Simulation summary

Formula & Space group & System & Theory & Remark & Result \\
\hline
In at the Cu(001)/TiN(001) coincidence interface & - & most stable site, one solute atom per 0.83 nm², matched at 13:9 surface cells, rotated by 33.7°, TiN strained by 1.5% and 1.5% & DFT-r2SCAN & an idealized interface, with no sites tried inside the TiN & distance between the indium solute and its closest copper neighbor 2.59 angstrom; net Bader charge of the In solute 0.47 e; Voronoi cell volume of the In solute 14.7 Å^3 \\
cubic diamond (carbon) & - & substitutional Mg neighboring substitutional O ($\mathrm{Mg_{C}}$–$\mathrm{O_{C}}$), in its lowest form at each charge & DFT-HSE06 & the spin is unsure & hydrostatic strain-induced shift in formation energy for charge state q = 0 at ΔV/V = -1.5% 529 meV; hydrostatic strain-induced shift in formation energy for charge state q = 0 at ΔV/V = +1.5% -523 meV; strain-induced change in formation energy of the defect in charge state 0, most favourable orientation, (001) biaxial strain of -2% 927 meV; formation enthalpy change of the defect in charge state 0 with uniaxial loading along [110] to -1% strain, preferred orientation 189 meV \\
diffusion of the pair of substitutional B and a vacancy on Si sites along the (211) twin boundary in C11b MoSi2 & - & - & DFT-r2SCAN & not checked against measurements & segregation energy relative to the same defect in bulk MoSi$_2$ (negative = favourable) -2.02 eV \\
gas-phase loss of neutral bis(trimethylsilyl)amido from AsH$_2$(hmds) on electron-impact ionization, giving AsH$_2$⁺ and 2 e⁻ & - & hmds: bis(trimethylsilyl)amido & PBE0-D3(BJ)//ωB97X-D3(BJ) & not checked against measurements & thermodynamic threshold energy at 0 K 12.33 eV \\
cubic boron nitride & - & Mg on the B site ($\mathrm{Mg_{B}}$), in its lowest form at each charge & DFT-HSE06 & not checked against measurements & trace of the relaxation volume tensor for q = +1, E$_F$ at the VBM 10.0 Å^3; charge-state +1 relaxation volume, Fermi level pinned to the conduction band edge 10.5 Å^3; (dE_f/dε_∥)_min over orientations, (001) biaxial strain, tension positive, q = +1, E$_F$ = E$_{VBM}$ -421 meV/%; biaxial strain coefficient of the defect formation energy ((001) plane, tensile positive), highest value over all orientations, charge state +1, Fermi energy at the valence-band edge -377 meV/%; lowest slope of formation energy vs. tensile strain among defect orientations, uniaxial stress along [110], charge +1, Fermi level at the valence band maximum -234 meV/%; max. dE_f/dε over orientations (uniaxial stress ∥ [110], tensile ε > 0, q = +1, E$_F$ = E$_{VBM}$) -191 meV/% \\
tantalum disilicide (TaSi$_2$) & P6$_2$22 & suspended (10-11)-oriented film, 0.43 nm in thickness,, 11 atomic layers, both faces Si-terminated and cut 0.67 Å above the next Si layer, 300 K, current along [1-210] & PBEsol on rescaled r2SCAN geometries & not checked against measurements; functionals differ widely on its moments & conductance per unit width in the ballistic limit (Fermi energy shifted by -0.2 eV) 2.13 G₀/nm; conductance per unit width in the ballistic limit (Fermi energy shifted by -0.1 eV) 1.88 G₀/nm; conductance per unit width in the ballistic limit (Fermi energy shifted by +0.1 eV) 1.78 G₀/nm; conductance per unit width in the ballistic limit (Fermi energy shifted by +0.2 eV) 1.75 G₀/nm \\
first intermediate in the aqueous cleavage of the Si-N bond of SiCl(OH)2-NHSiH3 (a cluster model of nitride with leftover Cl) by water (helped by NH3) & - & 3 further explicit waters, etchant at 1 mol/L, associative path; at this point: adduct & ωB97M-V/SMD//B3LYP-D4 & - & Wiberg bond index of the Si–N bond to the leaving group 0.78; IAO charge on the central Si atom 1.77 e; partial charge on the leaving nitrogen from intrinsic atomic orbital analysis -1.18 e \\
a 3-atom Cu cluster on θ-TaN(0001), with a full layer of NH in the places of the next N & - & unreacted with the surface & r2SCAN+rVV10 & this method missed its lab check; rests on an intact structure that is metastable against reacting with the surface; the program warned about an electronic state; the slab's magnetism may be an artefact; an idealized termination & energy of the heaped or upright form relative to the flat-lying form -1.10 eV \\
reaction of H$_3$PO$_4$ with SiF$_3$–OSiH$_3$ (model compound for SiO$_2$) that cleaves the Si–O linkage in aqueous solution & - & 2 further explicit waters, etchant at 1 mol/L, an alternative to the lowest path found, associative path & LC-ωPBE-D3(BJ)/SMD//B3LYP-D4 & this method missed its lab check & ΔG‡(25 °C, largest rise from reactants or any earlier minimum) 54.6 kJ mol⁻¹ \\
HF$_2$⁻-induced Ge–Ge cleavage of Ge(GeH$_3$)(OH)$_2$-GeH$_3$ in water (cluster model for Ge) & - & 3 further explicit waters, etchant at 1 mol/L, associative path & ωB97M-V/SMD//B3LYP-D4 & this method missed its lab check & free-energy difference at 25 °C (first intermediate, an adduct, minus separated reactants) 34.5 kJ mol⁻¹; G$_{rel}$ of the second TS (Ge–Ge bond rupture, 25 °C, zero at the isolated reactants) 110.5 kJ mol⁻¹; G(INT2) − G(separated reactants) at 25 °C (bond broken, new group on the center) 104.5 kJ mol⁻¹; free energy of the H-transfer transition state TS3 relative to the isolated reactants at 25 °C 111.0 kJ mol⁻¹ \\
(0001)-oriented α-Al$_2$O$_3$ with a hydroxylated surface (15.3 bridging OH sites/nm²) & - & ordered monolayer of the aminosilane C10H16F9NSi (O-H* + R-SiMe2(NMe2) → O-SiMe2R* + HNMe2, R = 1H,1H,2H,2H-perfluorohexyl), 2.56 molecules per nm², 2 per cell & BEEF-vdW on rev-vdW-DF2 geometries & this kind of calculation missed its lab check; such changes were mostly too negative & work function change upon coating (vacuum level shift, no band bending) 1.24 eV \\
As substituting for Ga in free-standing monolayer GaS & - & - & DFT-HSE06 & a charge is only barely stable & q at E$_F$ = E$_{VBM}$ + E$_g$/2 0.00 e; maximum stable defect charge q$_{max}$ 2 e; minimum stable charge state -2 e \\
pristine NiAl(110) & - & ordered monolayer of the thiol C6H5F9S (R-SH → RS* + ½ H2, R = 1H,1H,2H,2H-perfluorohexyl), 2.89 molecules per nm², 1 per cell & rev-vdW-DF2 & this kind of calculation missed its lab check; such changes were mostly too negative & overlayer-induced change in work function ΔW -0.11 eV \\
Hf-O bond breaking by H2O in the water-solvated Hf(OH)$_3$-OHf(OH)$_3$ cluster model of HfO$_2$ & - & 2 further explicit waters, in pure water, hydrolysis & ωB97M-V/SMD//B3LYP-D4 & this method missed its lab check; includes the metal's uptake of water; the metal may hold too few waters; forms with a further bridge, which can be much lower, were left out & Gibbs free energy of association of the separated reactants into the reactant complex at 25 °C -83.2 kJ mol⁻¹; free energy barrier to Hf–O bond breaking measured from the isolated reactants at 25 °C -29.9 kJ mol⁻¹; Gibbs energy ΔG of the post-reactive complex relative to the reactants at infinite separation (25 °C) -30.6 kJ mol⁻¹ \\
single In atom on free-standing 1L 1H-MoS$_2$ with one S vacancy in the upper face at ε = +6% (biaxial tension) & - & where it lands from below & r2SCAN+rVV10 & - & In Bader charge 0.72 e; Hirshfeld magnetic moment of In 0.00 μ_B; total magnetic moment 1 μ_B; minimum In–S separation 2.84 angstrom; minimum In–Mo separation 3.50 angstrom \\
gas-phase abstraction Ti(N(CH3)2)2Cl2 + SiH3 → Ti(N(CH3)2)2Cl + SiH3Cl & - & - & ωB97M-V//ωB97X-D3(BJ) & this method missed its lab check on transition metals' reaction enthalpies & ΔH$_{rxn}$ at 298 K -40.6 kJ mol⁻¹; free enthalpy of reaction Δ$_r$G at 100 °C and 1 bar -44.0 kJ mol⁻¹; free enthalpy of reaction Δ$_r$G at 200 °C and 1 bar -44.6 kJ mol⁻¹; free enthalpy of reaction Δ$_r$G at 300 °C and 1 bar -45.0 kJ mol⁻¹; free enthalpy of reaction Δ$_r$G at 400 °C and 1 bar -45.4 kJ mol⁻¹ \\
aqueous oxidation of the Si-P bond of Si(OH)3-PH2 (a cluster model of phosphorus-doped silicon) by HO2⁻ & - & 3 further explicit waters, etchant at 1 mol/L, an alternative to the lowest path found, multistep oxidation & PBE0-D3(BJ)/SMD//B3LYP-D4 & this method missed its lab check & ΔG‡(25 °C, largest rise from reactants or any earlier minimum) 49.4 kJ mol⁻¹ \\
sphalerite-type cadmium telluride & - & Os on the Cd site ($\mathrm{Os_{Cd}}$), net spin 2 μB at charge 0 and 3 μB at charge -1 & DD-r2SCAN & the spin is unsure; a lower electronic state was found; such barriers missed their lab check, and real ones can be far lower & classical electron trapping barrier from configuration-coordinate potential energy curves, defect charge 0 before capture 0.03 eV; E$_b$ (Marcus), electron capture, q = 0 0.03 eV; non-radiative hole-capture barrier by Marcus theory, starting from charge state -1 1.74 eV \\
aluminum arsenide (AlAs) & F-43m & Zn substituting for Al at the Al core of a 30° Shockley partial, Burgers vector 1/6⟨112⟩, line along ⟨110⟩, glide plane (111), core structure: glide set, with its core atoms paired along the line, one defect per 16.1 Å of line & DFT-r2SCAN & this method missed its lab check in Si; includes the potential of a charged line, which depends on the cell & defect–dislocation binding energy at E$_F$ = E$_V$ + 0.69 eV, positive for attraction 1.11 eV; defect–dislocation binding energy at E$_F$ = E$_V$ + 1.4 eV, positive for attraction -0.03 eV \\
silanol-terminated SiO$_2$(101) in the α-cristobalite structure, α$_{OH}$ = 4.9 OH/nm² (single silanols only) & - & reaction O-Fe(iPr-amd)* + HCOOH → O-Fe(O2CH)* + HiPr-amd (co-reactant's ligand exchange; following O-H* + Fe(iPr-amd)2 → O-Fe(iPr-amd)* + HiPr-amd; the grafted Fe is bonded to one O and one OH of the surface; iPr-amd = N,N'-diisopropylacetamidinato), 1.63 nm² cell & transition-state theory on HSE06-D3(BJ)//r2SCAN+rVV10 & r2SCAN+rVV10 missed its lab check on barriers; a lower path may exist; the products lie above the transition state & lg(k/s⁻¹), adsorbed state → TS, at 100 °C 11.2; lg(k/s⁻¹), adsorbed state → TS, at 200 °C 11.6; lg(k/s⁻¹), adsorbed state → TS, at 300 °C 11.8; lg(k/s⁻¹), adsorbed state → TS, at 400 °C 12.0 \\
outward hopping of atomic B at the Nb(110) facet & - & 1.6 B atoms/nm², from its most stable site up to 2.15 Å deep to that on the surface & rev-vdW-DF2 + harmonic transition-state theory & not checked against measurements & log₁₀(k/s⁻¹) at 200 °C 3.2; log₁₀(k/s⁻¹) at 300 °C 5.0; log₁₀(k/s⁻¹) at 400 °C 6.2 \\
N dangling bond backed by two Si and one Al, with the N replaced by Se, near the Si$_3$N$_4$/polar Al$_{0.25}$Ga$_{0.75}$N interfaces & - & 1.1 Å into the amorphous Si3N4 from interface 1, the metal face, (0001), of Al0.25Ga0.75N against Si3N4 & HISS & one site in one model; a metastable level in HSE06; involves a charge at which the stack's own anions bond to each other; the defect moves or rebonds away from this site; the carrier is trapped on other atoms nearby; the same calculation in HSE06 missed its lab check & (+2/+1) charge transition level above the VBM of Al$_{0.25}$Ga$_{0.75}$N 1.13 eV \\
Ru(0001), with a quarter layer of O in hcp hollows (2×2) & - & C atom (bonded to 3 H and C; one of 6 alike) of intact adsorbed 2,2,6,6-tetramethyl-3,5-heptanedione (enol), coverage 0.57 per nm² & r2SCAN+rVV10 & - & internuclear distance of the carbon-hydrogen bond 1.09 angstrom; C–C bond length 1.53 angstrom; Δz above the uppermost heavy atom of the adsorbate-free surface 2.9 angstrom \\
reactant complex (RC) for the abstraction MoO$_2$Cl$_2$(g) + GeH$_3$(g) → MoO$_2$Cl(g) + GeH$_3$Cl(g) & - & doublet & ωB97M-V//ωB97X-D3(BJ) & not checked against measurements & relative enthalpy ΔH at 298 K (isolated reactants taken as zero) -17.6 kJ mol⁻¹ \\